Relaxed structures from a DFT study of these cases:
- B on Si's site with added H near the interface of pseudomorphic Si0.75Ge0.25 on Si(001)
- B on Si's site near the interface of pseudomorphic Si0.75Ge0.25 on Si(001)

They can include metastable forms and reference structures, such as a clean host or a free molecule. Learned potentials proposed many of the starting structures, and made any amorphous part.

A periodic cell (BGe30HSi209, charge -1, net moment 1 μB), relaxed in r2SCAN:
241
Lattice="12.174 0 0 0 12.174 0 0 0 32.9198" pbc="T T T"
Si 7.911 0.601 0.692
Si 11.559 1.856 0.698
Si 3.034 3.034 0.715
Si 6.676 4.289 0.694
Ge 10.339 5.477 0.72
Si 1.825 6.687 0.714
Si 5.465 7.928 0.711
Ge 9.117 9.137 0.718
Ge 0.625 10.311 0.695
Si 4.265 11.567 0.719
Ge 0.006 0.027 2.094
Si 3.652 1.216 2.087
Ge 7.303 2.444 2.088
Si 10.961 3.633 2.112
Si 2.4 4.852 2.068
Si 6.099 6.11 2.061
Si 9.743 7.31 2.125
Si 1.223 8.481 2.115
Si 4.85 9.74 2.094
Si 8.467 10.979 2.093
Ge 4.242 5.499 3.445
Si 7.903 6.712 3.444
Si 1.857 0.611 3.475
Si 5.462 1.798 3.468
Si 9.154 3.029 3.484
Si 0.595 4.277 3.467
Si 11.572 7.896 3.483
Si 3.031 9.138 3.474
Si 6.664 10.354 3.468
Ge 10.3 11.569 3.504
Si 6.078 0.002 4.847
Si 3.602 7.32 4.848
Si 7.286 8.517 4.8
Si 10.963 9.709 4.837
Si 2.455 10.974 4.835
Si 9.709 1.242 4.902
Ge 1.199 2.434 4.876
Ge 4.859 3.626 4.883
Ge 8.521 4.878 4.86
Si 12.168 6.078 4.864
Si 7.876 0.636 6.235
Si 1.813 6.684 6.233
Ge 5.469 7.885 6.214
Ge 9.125 9.081 6.213
Ge 0.607 10.368 6.235
Si 4.252 11.615 6.21
Si 11.523 1.825 6.278
Si 3.02 3.05 6.29
Si 6.696 4.253 6.27
Si 10.369 5.465 6.259
Si 3.643 1.224 7.628
Si 7.29 2.437 7.628
Si 10.942 3.65 7.645
Si 2.417 4.878 7.631
Si 6.067 6.052 7.633
Si 9.709 7.248 7.628
Si 1.199 8.499 7.595
Ge 4.87 9.785 7.612
Ge 8.521 10.969 7.631
Si 12.153 0.028 7.655
Si 1.818 0.628 8.995
Si 5.463 1.853 8.989
Si 9.11 3.031 9.005
Si 0.598 4.267 9.005
Si 4.249 5.443 8.998
Si 7.89 6.649 8.984
Ge 11.543 7.913 9.01
Ge 2.995 9.143 9.014
Si 6.695 10.345 9.024
Si 10.353 11.58 9.041
Ge 6.103 0.026 10.387
Si 9.699 1.218 10.39
Si 1.234 2.451 10.358
Si 4.851 3.642 10.392
Si 8.468 4.843 10.361
Si 0.015 6.073 10.393
Ge 3.648 7.266 10.42
Ge 7.29 8.486 10.403
Si 10.937 9.759 10.417
Si 2.367 10.989 10.383
Ge 11.573 1.796 11.747
Ge 10.304 5.509 11.736
Si 7.913 0.647 11.821
Si 3.022 3.046 11.759
Si 6.674 4.258 11.764
Si 1.801 6.663 11.802
Si 5.477 7.845 11.832
Si 9.12 9.162 11.786
Si 0.596 10.336 11.772
Ge 4.21 11.582 11.775
Si 9.681 7.337 13.143
Si 1.232 8.518 13.127
Si 3.602 1.247 13.159
Si 7.247 2.467 13.173
Ge 10.933 3.658 13.174
Si 2.441 4.852 13.157
Si 6.042 6.016 13.207
Ge 4.868 9.71 13.187
Si 8.509 10.977 13.157
Si 12.169 12.129 13.16
Si 1.816 0.557 14.508
Si 9.068 3.068 14.528
Si 0.632 4.243 14.511
Si 7.876 6.719 14.521
Ge 11.544 7.941 14.509
Si 10.34 11.557 14.514
Ge 5.362 1.98 14.613
Si 4.252 5.299 14.611
Si 3.024 9.068 14.556
Si 6.705 10.398 14.554
B 4.603 3.61 15.731
Si 6.05 0.048 15.903
Ge 9.722 1.23 15.906
Ge 1.247 2.413 15.906
Si 8.557 4.916 15.884
Ge 0.037 6.069 15.919
Si 3.67 7.226 15.886
Si 7.303 8.55 15.899
Si 10.944 9.773 15.918
Si 2.438 10.924 15.892
H 5.657 3.976 16.455
Si 3.192 3.097 17.13
Si 5.474 7.922 17.246
Si 7.876 0.595 17.282
Si 11.572 1.833 17.302
Si 10.351 5.477 17.298
Si 1.876 6.704 17.303
Si 9.128 9.137 17.272
Si 0.61 10.359 17.268
Si 4.254 11.56 17.263
Si 6.909 4.346 17.434
Si 0.008 0.004 18.642
Si 3.671 1.264 18.57
Si 2.483 4.838 18.592
Si 9.746 7.316 18.637
Si 1.228 8.534 18.634
Si 4.867 9.739 18.625
Si 8.516 10.956 18.642
Si 7.327 2.408 18.674
Si 10.965 3.654 18.652
Si 6.088 6.145 18.672
Si 1.855 0.641 19.964
Si 5.468 1.829 19.996
Si 9.153 3.045 20.023
Si 0.648 4.26 19.975
Si 4.26 5.478 20.001
Si 7.934 6.717 20.017
Si 11.578 7.92 19.994
Si 3.049 9.142 19.998
Si 6.691 10.345 19.997
Si 10.352 11.566 19.997
Si 0.022 6.085 21.343
Si 2.45 10.983 21.341
Si 6.091 0.004 21.356
Si 9.753 1.211 21.375
Si 1.229 2.44 21.352
Si 4.879 3.658 21.363
Si 8.529 4.876 21.368
Si 3.655 7.312 21.357
Si 7.31 8.536 21.378
Si 10.963 9.744 21.36
Si 7.917 0.609 22.723
Si 11.582 1.83 22.723
Si 3.049 3.051 22.72
Si 6.703 4.264 22.727
Si 10.367 5.481 22.714
Si 1.833 6.703 22.72
Si 5.48 7.916 22.725
Si 9.142 9.139 22.73
Si 0.622 10.365 22.709
Si 4.267 11.574 22.72
Si 0.01 0.005 24.085
Si 3.657 1.224 24.083
Si 7.311 2.435 24.084
Si 10.965 3.656 24.082
Si 2.439 4.876 24.082
Si 6.091 6.09 24.086
Si 9.751 7.305 24.079
Si 1.224 8.535 24.075
Si 4.872 9.745 24.081
Si 8.528 10.962 24.088
Si 1.833 0.616 25.447
Si 5.483 1.829 25.445
Si 9.138 3.046 25.443
Si 0.615 4.268 25.446
Si 4.264 5.482 25.445
Si 7.923 6.697 25.441
Si 11.573 7.922 25.441
Si 3.047 9.138 25.443
Si 6.699 10.35 25.444
Si 10.355 11.573 25.447
Si 6.088 0.001 26.807
Si 9.744 1.224 26.812
Si 1.221 2.442 26.809
Si 4.872 3.654 26.806
Si 8.523 4.869 26.806
Si 0.003 6.094 26.806
Si 3.653 7.31 26.802
Si 7.31 8.523 26.804
Si 10.96 9.745 26.807
Si 2.438 10.963 26.807
Si 7.912 0.612 28.169
Si 11.57 1.835 28.173
Si 3.048 3.049 28.169
Si 6.695 4.261 28.169
Si 10.348 5.48 28.166
Si 1.83 6.703 28.167
Si 5.482 7.913 28.162
Si 9.133 9.136 28.169
Si 0.613 10.354 28.167
Si 4.262 11.57 28.171
Si 0.004 0.005 29.529
Si 3.652 1.223 29.535
Si 7.299 2.434 29.533
Si 10.957 3.658 29.538
Si 2.437 4.876 29.529
Si 6.079 6.086 29.528
Si 9.733 7.304 29.525
Si 1.22 8.528 29.53
Si 4.873 9.737 29.523
Si 8.521 10.962 29.532
Si 1.827 0.612 30.897
Si 5.474 1.83 30.904
Si 9.124 3.043 30.894
Si 0.615 4.268 30.895
Si 4.256 5.483 30.9
Si 7.902 6.699 30.885
Si 11.563 7.911 30.88
Si 3.053 9.128 30.891
Si 6.691 10.352 30.89
Si 10.351 11.576 30.888
Si 8.492 4.868 32.242
Si 0.015 6.099 32.25
Si 7.272 8.517 32.246
Si 10.95 9.737 32.224
Si 2.47 10.962 32.244
Si 9.739 1.22 32.263
Si 1.216 2.44 32.258
Si 4.854 3.655 32.267
Si 3.646 7.306 32.27
Si 6.083 12.172 32.262

A periodic cell (BGe30HSi209, charge -1, net moment 1 μB), relaxed in r2SCAN:
241
Lattice="12.174 0 0 0 12.174 0 0 0 32.9198" pbc="T T T"
Si 7.912 0.6 0.693
Si 11.56 1.856 0.699
Si 3.034 3.034 0.716
Si 6.677 4.288 0.695
Ge 10.34 5.476 0.721
Si 1.825 6.687 0.714
Si 5.466 7.928 0.712
Ge 9.118 9.136 0.719
Ge 0.625 10.31 0.697
Si 4.266 11.567 0.721
Ge 0.012 0.028 2.096
Si 3.658 1.218 2.087
Ge 7.309 2.445 2.09
Si 10.968 3.635 2.115
Si 2.406 4.853 2.068
Si 6.105 6.111 2.062
Si 9.749 7.312 2.128
Si 1.229 8.482 2.116
Si 4.856 9.74 2.095
Si 8.473 10.98 2.095
Ge 4.249 5.5 3.446
Si 7.91 6.712 3.447
Si 1.864 0.613 3.477
Si 5.47 1.799 3.469
Si 9.162 3.031 3.487
Si 0.604 4.28 3.469
Si 11.58 7.898 3.486
Si 3.039 9.139 3.475
Si 6.673 10.353 3.47
Ge 10.307 11.57 3.508
Si 6.092 0.004 4.848
Si 7.3 8.518 4.805
Si 10.976 9.712 4.842
Si 2.467 10.977 4.837
Si 9.722 1.244 4.906
Ge 1.213 2.44 4.877
Ge 4.873 3.629 4.884
Ge 8.535 4.881 4.864
Si 0.008 6.083 4.869
Si 3.615 7.323 4.851
Si 7.889 0.638 6.238
Si 1.829 6.691 6.239
Ge 5.483 7.887 6.219
Ge 9.14 9.082 6.22
Ge 0.622 10.373 6.239
Si 4.267 11.616 6.211
Si 11.539 1.833 6.279
Si 3.036 3.053 6.292
Si 6.71 4.255 6.274
Si 10.385 5.468 6.264
Si 3.666 1.228 7.626
Si 7.307 2.441 7.633
Si 2.438 4.882 7.633
Si 6.085 6.055 7.637
Si 9.732 7.251 7.638
Si 1.222 8.508 7.603
Ge 4.886 9.789 7.616
Ge 8.537 10.973 7.635
Si 0.003 0.038 7.656
Si 10.963 3.655 7.652
Si 1.847 0.632 8.995
Si 5.482 1.858 8.995
Si 9.129 3.035 9.009
Si 0.624 4.269 9.01
Si 4.269 5.446 9.004
Si 7.909 6.652 8.988
Ge 11.572 7.914 9.02
Ge 3.018 9.154 9.028
Si 6.71 10.349 9.029
Si 10.375 11.592 9.035
Ge 6.12 0.03 10.395
Si 9.719 1.221 10.392
Si 1.276 2.455 10.359
Si 4.873 3.647 10.402
Si 8.489 4.847 10.364
Si 0.055 6.074 10.405
Ge 3.669 7.268 10.427
Ge 7.307 8.489 10.406
Si 10.967 9.776 10.405
Si 2.397 11.006 10.4
Ge 11.613 1.787 11.727
Ge 10.332 5.515 11.729
Si 7.929 0.653 11.826
Si 3.053 3.054 11.781
Si 6.696 4.264 11.773
Si 1.842 6.653 11.832
Si 5.494 7.845 11.842
Si 9.148 9.189 11.764
Si 0.617 10.346 11.775
Ge 4.236 11.608 11.805
Ge 10.998 3.656 13.145
Si 9.726 7.371 13.109
Si 1.257 8.525 13.126
Si 3.648 1.278 13.205
Si 7.259 2.47 13.183
Si 2.513 4.852 13.206
Si 6.056 6.014 13.223
Ge 4.883 9.712 13.19
Si 8.525 10.982 13.161
Si 0.019 12.136 13.167
Si 1.839 0.569 14.518
Si 9.134 3.04 14.473
Si 0.669 4.244 14.517
Si 7.913 6.775 14.463
Ge 11.568 7.955 14.507
Si 10.354 11.565 14.517
Si 3.037 9.074 14.559
Si 6.717 10.395 14.557
Ge 5.403 2.028 14.691
Si 4.327 5.277 14.701
Si 8.791 4.99 15.679
Si 6.057 0.04 15.908
Ge 9.727 1.231 15.918
Ge 1.275 2.421 15.925
B 4.797 3.671 15.931
Ge 0.066 6.08 15.911
Si 3.682 7.235 15.891
Si 7.305 8.547 15.907
Si 10.95 9.778 15.919
Si 2.443 10.927 15.898
H 7.527 4.603 16.56
Si 3.229 3.108 17.157
Si 7.864 0.601 17.291
Si 11.58 1.836 17.302
Si 6.178 4.114 17.334
Si 10.39 5.491 17.297
Si 1.891 6.707 17.312
Si 5.471 7.915 17.257
Si 9.129 9.141 17.27
Si 0.611 10.36 17.27
Si 4.254 11.561 17.272
Si 12.168 0.001 18.645
Si 3.654 1.254 18.587
Si 7.225 2.428 18.63
Si 10.938 3.645 18.648
Si 2.461 4.833 18.609
Si 6.015 6.074 18.633
Si 9.724 7.311 18.632
Si 1.214 8.531 18.636
Si 4.858 9.734 18.63
Si 8.504 10.955 18.643
Si 1.834 0.633 19.971
Si 5.443 1.797 20.017
Si 9.08 3.056 19.971
Si 0.615 4.258 19.977
Si 4.219 5.487 20.027
Si 7.885 6.665 19.968
Si 11.557 7.914 19.992
Si 3.034 9.138 20.002
Si 6.679 10.337 19.998
Si 10.335 11.564 19.996
Si 9.707 1.224 21.337
Si 12.172 6.083 21.345
Si 7.283 8.499 21.341
Si 2.43 10.976 21.346
Si 1.205 2.438 21.352
Si 4.854 3.648 21.362
Si 8.503 4.867 21.356
Si 3.622 7.316 21.38
Si 10.942 9.738 21.356
Si 6.068 12.156 21.375
Si 7.899 0.604 22.719
Si 11.542 1.832 22.702
Si 3.027 3.046 22.723
Si 6.679 4.256 22.723
Si 10.34 5.475 22.706
Si 1.801 6.702 22.732
Si 5.464 7.91 22.723
Si 9.112 9.118 22.708
Si 0.6 10.357 22.709
Si 4.243 11.561 22.733
Si 12.154 0.006 24.07
Si 3.637 1.219 24.084
Si 7.292 2.43 24.082
Si 10.943 3.652 24.076
Si 2.419 4.872 24.084
Si 6.074 6.083 24.083
Si 9.729 7.299 24.074
Si 1.198 8.532 24.082
Si 4.856 9.734 24.086
Si 8.509 10.948 24.075
Si 1.807 0.612 25.438
Si 5.465 1.825 25.443
Si 9.119 3.041 25.441
Si 0.594 4.262 25.443
Si 4.248 5.477 25.443
Si 7.904 6.692 25.44
Si 11.549 7.917 25.443
Si 3.029 9.129 25.444
Si 6.684 10.346 25.442
Si 10.335 11.563 25.439
Si 6.075 -0.001 26.805
Si 9.729 1.216 26.805
Si 1.205 2.437 26.806
Si 4.859 3.651 26.805
Si 8.509 4.865 26.805
Si 12.161 6.089 26.805
Si 3.64 7.304 26.805
Si 7.297 8.52 26.802
Si 10.943 9.741 26.807
Si 2.422 10.96 26.801
Si 7.9 0.609 28.167
Si 11.555 1.828 28.169
Si 3.034 3.045 28.168
Si 6.683 4.258 28.169
Si 10.335 5.475 28.166
Si 1.816 6.697 28.167
Si 5.47 7.91 28.162
Si 9.119 9.133 28.169
Si 0.6 10.349 28.165
Si 4.247 11.567 28.167
Si 12.171 0.002 29.529
Si 3.644 1.221 29.533
Si 7.292 2.432 29.533
Si 10.948 3.654 29.537
Si 2.428 4.873 29.528
Si 6.072 6.085 29.528
Si 9.726 7.302 29.526
Si 1.213 8.525 29.529
Si 4.864 9.736 29.521
Si 8.512 10.961 29.533
Si 1.821 0.61 30.896
Si 5.468 1.828 30.903
Si 9.118 3.041 30.895
Si 0.608 4.264 30.894
Si 4.249 5.481 30.899
Si 7.896 6.698 30.886
Si 11.556 7.908 30.88
Si 3.047 9.126 30.89
Si 6.684 10.351 30.89
Si 10.345 11.574 30.889
Si 8.491 4.868 32.242
Si 0.014 6.098 32.25
Si 7.271 8.517 32.246
Si 10.949 9.736 32.224
Si 2.468 10.961 32.245
Si 9.739 1.22 32.263
Si 1.215 2.438 32.259
Si 4.853 3.655 32.267
Si 3.645 7.306 32.27
Si 6.082 12.172 32.263

A periodic cell (BGe30HSi209, charge -2), relaxed in r2SCAN:
241
Lattice="12.174 0 0 0 12.174 0 0 0 32.9198" pbc="T T T"
Si 7.914 0.599 0.692
Si 11.561 1.854 0.698
Si 3.036 3.032 0.716
Si 6.678 4.287 0.695
Ge 10.341 5.475 0.721
Si 1.827 6.684 0.715
Si 5.468 7.926 0.712
Ge 9.12 9.135 0.719
Ge 0.627 10.308 0.696
Si 4.267 11.565 0.72
Ge 0.008 0.024 2.095
Si 3.654 1.214 2.088
Ge 7.305 2.441 2.088
Si 10.963 3.631 2.113
Si 2.401 4.849 2.068
Si 6.1 6.107 2.061
Si 9.744 7.308 2.127
Si 1.224 8.478 2.117
Si 4.851 9.738 2.095
Si 8.468 10.977 2.094
Ge 4.243 5.497 3.446
Si 7.904 6.71 3.445
Si 1.859 0.61 3.476
Si 5.464 1.797 3.469
Si 9.157 3.027 3.485
Si 0.597 4.275 3.468
Si 11.573 7.894 3.485
Si 3.033 9.136 3.476
Si 6.666 10.351 3.469
Ge 10.301 11.567 3.505
Si 6.08 0 4.848
Si 3.603 7.317 4.849
Si 7.287 8.514 4.8
Si 10.965 9.707 4.838
Si 2.456 10.972 4.835
Si 9.711 1.239 4.903
Ge 1.2 2.432 4.877
Ge 4.861 3.624 4.883
Ge 8.522 4.876 4.861
Si 12.169 6.075 4.865
Si 7.878 0.633 6.235
Si 1.814 6.682 6.233
Ge 5.471 7.883 6.215
Ge 9.127 9.079 6.214
Ge 0.609 10.366 6.236
Si 4.253 11.613 6.211
Si 11.524 1.824 6.28
Si 3.022 3.048 6.291
Si 6.697 4.25 6.272
Si 10.37 5.463 6.261
Si 3.645 1.223 7.628
Si 7.291 2.435 7.629
Si 10.943 3.648 7.647
Si 2.418 4.876 7.632
Si 6.068 6.049 7.635
Si 9.709 7.245 7.63
Si 1.2 8.496 7.596
Ge 4.871 9.783 7.614
Ge 8.522 10.967 7.632
Si 12.155 0.026 7.657
Si 1.82 0.626 8.996
Si 5.465 1.851 8.99
Si 9.111 3.028 9.006
Si 0.6 4.264 9.005
Si 4.25 5.441 8.999
Si 7.891 6.646 8.985
Ge 11.544 7.911 9.011
Ge 2.996 9.142 9.015
Si 6.696 10.343 9.025
Si 10.355 11.578 9.043
Ge 6.105 0.024 10.388
Si 9.701 1.215 10.391
Si 1.236 2.448 10.358
Si 4.852 3.64 10.392
Si 8.469 4.84 10.362
Si 0.016 6.071 10.393
Ge 3.648 7.263 10.421
Ge 7.291 8.484 10.405
Si 10.938 9.757 10.418
Si 2.368 10.987 10.384
Ge 11.575 1.793 11.748
Ge 10.305 5.507 11.738
Si 7.915 0.646 11.822
Si 3.024 3.044 11.76
Si 6.676 4.256 11.765
Si 1.802 6.66 11.802
Si 5.478 7.843 11.834
Si 9.122 9.16 11.788
Si 0.597 10.333 11.773
Ge 4.212 11.581 11.777
Si 9.682 7.334 13.144
Si 1.234 8.515 13.128
Si 3.604 1.245 13.162
Si 7.249 2.464 13.175
Ge 10.934 3.655 13.176
Si 2.442 4.85 13.158
Si 6.043 6.013 13.208
Ge 4.87 9.708 13.189
Si 8.511 10.975 13.158
Si 12.171 12.126 13.161
Si 1.819 0.554 14.509
Si 9.069 3.066 14.529
Si 0.635 4.24 14.511
Si 7.878 6.716 14.521
Ge 11.546 7.938 14.51
Si 10.341 11.555 14.515
Ge 5.363 1.979 14.615
Si 4.253 5.297 14.611
Si 3.025 9.065 14.556
Si 6.708 10.395 14.556
B 4.604 3.61 15.73
Si 6.052 0.046 15.904
Ge 9.723 1.228 15.907
Ge 1.249 2.409 15.907
Si 8.558 4.913 15.885
Ge 0.04 6.065 15.92
Si 3.672 7.224 15.887
Si 7.306 8.547 15.9
Si 10.945 9.77 15.92
Si 2.439 10.921 15.892
H 5.654 3.98 16.456
Si 3.194 3.095 17.129
Si 5.477 7.919 17.247
Si 7.878 0.592 17.284
Si 11.573 1.831 17.305
Si 10.352 5.475 17.298
Si 1.88 6.701 17.304
Si 9.131 9.134 17.274
Si 0.612 10.356 17.269
Si 4.256 11.558 17.264
Si 6.916 4.343 17.439
Si 0.011 0.001 18.643
Si 3.674 1.262 18.57
Si 2.486 4.835 18.593
Si 9.748 7.313 18.638
Si 1.231 8.53 18.635
Si 4.87 9.736 18.626
Si 8.519 10.952 18.644
Si 7.332 2.405 18.676
Si 10.967 3.652 18.653
Si 6.092 6.142 18.672
Si 1.858 0.639 19.965
Si 5.472 1.825 19.996
Si 9.157 3.042 20.024
Si 0.651 4.258 19.975
Si 4.263 5.476 20.001
Si 7.936 6.714 20.017
Si 11.581 7.917 19.995
Si 3.052 9.139 19.999
Si 6.694 10.342 19.998
Si 10.356 11.563 19.998
Si 0.025 6.082 21.344
Si 2.453 10.98 21.342
Si 6.095 0 21.357
Si 9.757 1.209 21.377
Si 1.233 2.437 21.352
Si 4.883 3.655 21.362
Si 8.532 4.873 21.369
Si 3.658 7.308 21.358
Si 7.312 8.533 21.381
Si 10.967 9.74 21.361
Si 7.921 0.607 22.724
Si 11.586 1.827 22.725
Si 3.053 3.049 22.72
Si 6.707 4.262 22.728
Si 10.37 5.479 22.715
Si 1.836 6.701 22.721
Si 5.483 7.914 22.727
Si 9.146 9.136 22.732
Si 0.626 10.362 22.71
Si 4.271 11.572 22.721
Si 0.014 0.002 24.086
Si 3.661 1.222 24.083
Si 7.314 2.432 24.084
Si 10.969 3.652 24.082
Si 2.443 4.873 24.082
Si 6.094 6.087 24.087
Si 9.753 7.301 24.08
Si 1.227 8.531 24.076
Si 4.875 9.742 24.081
Si 8.532 10.959 24.088
Si 1.837 0.613 25.448
Si 5.487 1.826 25.445
Si 9.141 3.043 25.443
Si 0.618 4.265 25.446
Si 4.267 5.479 25.446
Si 7.926 6.694 25.442
Si 11.576 7.92 25.442
Si 3.05 9.136 25.444
Si 6.703 10.348 25.444
Si 10.359 11.571 25.448
Si 9.746 1.221 26.813
Si 1.224 2.439 26.809
Si 4.875 3.651 26.806
Si 8.526 4.866 26.807
Si 0.006 6.091 26.807
Si 3.656 7.307 26.804
Si 7.313 8.52 26.805
Si 10.963 9.742 26.808
Si 2.441 10.96 26.808
Si 6.091 12.172 26.808
Si 7.916 0.61 28.169
Si 11.573 1.832 28.173
Si 3.051 3.047 28.17
Si 6.698 4.259 28.17
Si 10.352 5.477 28.167
Si 1.832 6.7 28.168
Si 5.485 7.91 28.163
Si 9.136 9.134 28.17
Si 0.615 10.351 28.168
Si 4.265 11.567 28.172
Si 0.007 0.002 29.53
Si 3.655 1.22 29.535
Si 7.301 2.431 29.533
Si 10.959 3.655 29.538
Si 2.439 4.874 29.53
Si 6.081 6.083 29.529
Si 9.736 7.3 29.526
Si 1.223 8.525 29.531
Si 4.875 9.734 29.524
Si 8.523 10.959 29.532
Si 1.83 0.61 30.898
Si 5.477 1.827 30.904
Si 9.127 3.041 30.894
Si 0.618 4.266 30.896
Si 4.258 5.481 30.902
Si 7.905 6.697 30.886
Si 11.565 7.908 30.881
Si 3.055 9.126 30.893
Si 6.694 10.35 30.891
Si 10.353 11.574 30.889
Si 8.494 4.866 32.243
Si 7.274 8.514 32.246
Si 10.952 9.734 32.224
Si 2.472 10.959 32.245
Si 9.741 1.218 32.263
Si 1.219 2.437 32.259
Si 4.856 3.652 32.268
Si 0.018 6.096 32.25
Si 3.648 7.303 32.271
Si 6.085 12.169 32.263
